First-principles data

OFR2 run on CeRh3B2 (space group P6/mmm, hexagonal), neutral Ce vacancy (VCe), 36-atom cell finished: density of states within about 0.4 eV of the Fermi level = 0.707 states/eV per atom, spin polarisation near the Fermi level = 36.34 %, net spin moment of the cell = 3.256 μB, largest spin moment on one atom = 0.664 μB
PET-MAD-S 1.6 (machine-learned potential) run on LaAs5 (space group P2_1/m, monoclinic), P atom occupying an As lattice site (PAs) (5-fold site), 1 in 30 finished: substitution energy = 0.06 eV
SCAN+rVV10 run on Pb2HgS3 (space group C2/m), (100) surface, 18.0 Å film finished: electron affinity = 3.96 eV
r2SCAN meta-GGA run on Zr3RuFe2 (space group P4/mmm) finished: magnetic moment = 0.26 μB/atom
HSE06 hybrid DFT run on hafnium digermanide (space group P3_212, trigonal), Zr atom occupying a Hf lattice site (ZrHf), 1 in 9 finished: substitution energy = -0.32 eV
DFT (PBEsol) run on AuCuAg2 (space group P4/mmm) finished: density of states within about 0.4 eV of the Fermi level = 0.276 states/eV per atom
r2SCAN+SOC run on Sr2AuZn4Sn3 (space group P-4m2, tetragonal), neutral Sr vacancy (VSr), 30-atom cell, from the pure elements (remark: doubtful: it includes the strain energy of another functional's geometry) finished: formation energy = 3.11 eV
optB88-vdW run on RbSnInCl6 (11-20) (space group P312, trigonal), 3.5 Å film finished: calculated band gap = 2.92 eV
DFT-LDA run on CsZnInP2 (010) (space group C2/m, monoclinic), 8.3 Å film finished: ionization potential = 3.82 eV
HSE12s run on BaSrAg2Zn2 (space group P-3m1, trigonal) finished: density of states within about 0.4 eV of the Fermi level = 0.607 states/eV per atom
DFT (PBEsol) run on Ta2Ni2GeSi (010) (space group Pmc2_1, orthorhombic), 21.2 Å film finished: work function = 4.35 eV
HSE06 hybrid DFT run on ScPt3Al2 (space group P63/mmc), (10-10) surface, 11.1 Å film finished: calculated band gap = 0.00 eV
DFT (PBEsol) run on Ge3Te4 (110) (space group C2/m, monoclinic), 11.4 Å film finished: calculated band gap = 0.00 eV
SOGGA11 run on ZrFeH (space group Pmma, orthorhombic) finished: magnetic moment = 0.32 μB/atom
PET-MAD-S 1.6+D3(BJ) (machine-learned potential) run on CsNa2TaS4 (space group I-42m) finished: volume = 28.8 Å³/atom
DFT-LDA run on NpIr2Si2 (100) (space group P4/nmm, tetragonal), 8.2 Å film (remark: not the ground state; doubtful: it includes the strain energy of another functional's geometry) finished: surface energy = 2.11 J/m2
MACE-MPA-0 (machine-learned potential) run on NbW2MoS8 (space group Pmm2, orthorhombic), neutral antisite S on the W sublattice (SW) (site 1 of 2), 24-atom cell, from the pure elements (remark: doubtful: it includes the strain energy of another functional's geometry) finished: formation energy = 4.94 eV
DFT-LDA run on Ag4Al3 (space group R-3m, rhombohedral) finished: calculated band gap = 0.00 eV
HSE06 hybrid DFT run on KLaTi2O6 (space group Imm2, orthorhombic), F atom occupying an O lattice site (FO) (site 2 of 3), 1 in 24 finished: calculated widest gap near the Fermi level = 3.489 eV, calculated gap between filled and empty levels = 0.000 eV
HISS+SOC run on Ge3C2 (110) (space group Imm2, orthorhombic), 11.4 Å film (remark: doubtful: this k-mesh is coarse for a metal) finished: ionization potential = 5.01 eV
DFT-LDA run on NaLiSn2Br6 (space group R3, rhombohedral), Bi atom occupying a Sn lattice site (BiSn) (site 1 of 2), 1 in 6 finished: net spin moment of the cell = 1 μB, largest spin moment on one atom = 0.406 μB
MACE-MPA-0 (machine-learned potential) run on La8Co3Pd (space group R-3m, rhombohedral) finished: bulk modulus = 30 GPa
HSE06 hybrid DFT run on BaPtTe (11-20) (space group P6_3/mmc, hexagonal), 9.2 Å film finished: ionization potential = 3.24 eV
r2SCAN meta-GGA run on LaFeSi2 (space group Cmcm, orthorhombic), Al atom occupying a Si lattice site (AlSi) (5-fold site), 1 in 16 finished: substitution energy = 1.15 eV
r2SCAN meta-GGA run on chalcopyrite silver indium selenide, P atom occupying an In lattice site (PIn), 1 in 10 finished: lattice constant a = 6.145 Å, lattice constant c = 11.84 Å, mean distance from the doped site to its 4 nearest neighbours = 2.519 Å, change in volume per atom = -0.501 %
DFT (PBEsol) run on TiCu3Al2 (space group P6_3/mmc, hexagonal), neutral antisite Al on the Cu sublattice (AlCu) (11-fold site), 48-atom cell, from the pure elements finished: formation energy = 0.39 eV
SCAN+rVV10 run on CsLiSnCl6 (space group P312), (11-20) surface, 13.0 Å film finished: electron affinity = 4.67 eV
DFT (PBEsol) run on Hf2Zr7 (10-10) (space group P-62m, hexagonal), 14.9 Å film finished: density of states within about 0.2 eV of the Fermi level = 1.333 states/eV per atom
HSE06 hybrid DFT run on CaCoTeO5 (space group C2/c) finished: formation energy = -1.76 eV/atom
r2SCAN meta-GGA run on Sc3Fe4Ge2Si2 (space group Immm), neutral Sc vacancy (6-fold site), 33-atom cell (remark: not the ground state) finished: density of states within about 0.4 eV of the Fermi level = 0.575 states/eV per atom, spin polarisation near the Fermi level = -30.77 %, net spin moment of the cell = 26.99 μB, largest spin moment on one atom = 2.477 μB
HSE06 hybrid DFT run on Pd3AgTe (space group P21/m), (010) surface, 9.4 Å film (remark: doubtful: it includes the strain energy of another functional's geometry) finished: surface energy = 0.72 J/m2
DFT (PBEsol) run on TaW5Mo2 (space group I4/mmm, tetragonal), neutral Ta vacancy (VTa), 32-atom cell finished: density of states within about 0.4 eV of the Fermi level = 0.530 states/eV per atom